Computed values

ordered InTe$_{0.5}$Se$_{0.5}$ [#8], Cm order with 41% unlike pairs
functional: LDA
remark: doubtful: it includes the strain energy of another functional's geometry
energy relative to the Cm order with 48% unlike pairs: -0.201 meV/atom

In$_2$Ga$_5$As$_7$ [#8], Cm order with 38% unlike pairs
functional: HSE06
remark: doubtful: it includes the strain energy of another functional's geometry
energy relative to the Cm order with 48% unlike pairs: 3.139 meV/atom